Simulation summary

AgCu3TiS4 (P-43m), temperature: 300, mass of: Ag, mass: 63.5
functional: Boltzmann equation in PET-MAD, on a structure that the potential relaxed and DFT didn't, with Ag's mass set to 63.5
off-diagonal share of the phonon thermal conductivity at 300 K (BTE, machine-learned force field, mass of one atomic species changed): 12 %
relative contribution of four-phonon processes to the scattering of heat-carrying modes at 300 K, from the Boltzmann transport equation with a machine-learned potential and one element's atomic mass modified: 20 %
phonon MFP at 50% κL accumulation at 300 K from the MLIP-based BTE with the atomic mass of one element modified: 22.3 nm
κL along a at 300 K (MLIP + BTE, one element's mass changed): 1.29 W/m-K
MLIP-based phonon thermal conductivity in the b direction at 300 K from Boltzmann transport theory with one element's mass artificially altered: 1.29 W/m-K
c-axis κL at 300 K (MLIP, phonon BTE, one element's mass modified): 1.29 W/m-K